- amorphous InGaZnO4 of low density (5.24 g/cm³), Ga atom (bonded to 4 O; 3.98 Å from the defect) at interstitial H (charge -1; as H on metal; nearest metals In at 1.8 Å, Zn at 2.0 Å, Zn at 2.4 Å, Zn at 2.5 Å and In at 3.2 Å): HSE06 on r2SCAN geometries (remark: such values missed their lab check; a learned potential made the glass; usually not the lowest form at this charge) quadrupole coupling C_Q of ⁷¹Ga -22.5 MHz
- amorphous Ga2O3, Ga atom (bonded to 5 O; 3.93 Å from the defect) at an O vacancy holding one H (charge +1; as H on metal; the missing O was bonded to 3 Ga; nearest metals Ga at 1.7 Å, Ga at 1.9 Å, Ga at 2.5 Å, Ga at 3.1 Å and Ga at 3.5 Å): r2SCAN meta-GGA (remark: such values missed their lab check; a learned potential made the glass) quadrupole coupling C_Q of ⁷¹Ga -12.5 MHz, field-gradient asymmetry η 0.54